First-principles data

Pb4TiRuTa2O12 [I4/mmm] by DFT-r2SCAN -> volume per atom 12.9 Å³ per atom
BN [P6_3/mmc], biaxially strained by +1.2% in the (0001) plane by rVV10 -> a-axis lattice constant 2.546 Å, density ρ 2.190 g cm⁻³, mean NN distance 1.470 Å, minimum first-shell distance around B 1.470 Å, maximum distance from B to its first-shell neighbors 1.470 Å, strain perpendicular to the (0001) plane 0.197 % [experiment: unstrained BN (hexagonal (B12), P63/mmc): a = 2.51, c = 6.7 Å; unstrained BN (hexagonal, P63/mmc): density = 2.3 g/cm³]
Sr2ScTaO6 [Amm2] by DFT-PBE -> density ρ 6.031 g cm⁻³, mean NN distance 2.129 Å, a-axis lattice constant 8.225 Å, lattice constant b 5.764 Å, cell length c 5.774 Å, average nearest-neighbor distance at the 12-coordinate Sr site 2.904 Å
hexagonal-diamond Ge [P6_3/mmc], +1.5% (0001) biaxial strain, out-of-plane dimension fixed by DFT-PBEsol -> computed VBM–CBM gap 0.00 eV
ordered Mg2Sn0.5Si0.5O4 [F-43m] by SevenNet-0 (machine-learned potential) -> G_VRH 71.35 GPa, Hill Young's modulus EH 183.6 GPa, C11 215.6 GPa, C12 107.7 GPa, C44 85.99 GPa, VRH Poisson's ratio 0.287
Cd2ZnS3 [I-4m2], +1% strain applied along the [100] axis by DFT-r2SCAN -> volume per atom 23.4 Å³ per atom
ordered Hf0.5Zr0.5O2 [P2_1/c] by DFT-PBE (remark: doubtful: it includes the strain energy of another functional's geometry) -> formation enthalpy -3.49 eV per atom
TaNbCN [Pmm2], biaxially strained by +1.2% in the (010) plane by DFT-PBEsol -> lowest optical-branch frequency at the BZ center (negative for an imaginary mode) 162.9 cm-1
ordered Si0.25Ge0.75O2 [C2], biaxially strained by -1.6% in the (010) plane by GLLB-SC -> orientationally averaged effective hole mass (harmonic average) 3.006 m₀
VSi [Cmmm] by DFT-PBE -> density of electronic states g(E) within roughly 0.2 eV on either side of the Fermi level 0.730 states/eV per atom
Rb3Mn2F9 [P63/mmc] by PBE+U -> volume per atom 17.6 Å³ per atom
1T-SnSSe by PBE+D3(BJ) -> a-axis lattice constant 3.754 Å, cell length c 5.907 Å, density ρ 5.293 g cm⁻³, mean NN distance 2.643 Å
AgCuCr2O4 [C2/m], under +6.75% shear between [100] and [010] by r²SCAN0 (remark: doubtful: the k-points may have missed a band edge, or a crossing of bands) -> computed VBM–CBM gap 4.18 eV
ordered MoSe0.25S1.75 [Cm], +2.25% (001) biaxial strain, out-of-plane dimension fixed by GFN1-xTB (tight binding) (remark: doubtful: it relaxed to a cell whose proportions differ from the given one's by over 8%) -> orientationally averaged effective hole mass (harmonic average) 1.377 m₀, strain energy per atom 6.401 meV atom⁻¹, mean biaxial stress (tension positive) 2.338 GPa
MoReC2Se2 [P2/m] by DFT (LDA) -> volume per atom 14.9 Å³ per atom
GaAlO3 [R32] by DFT-PBEsol -> formation enthalpy -2.51 eV per atom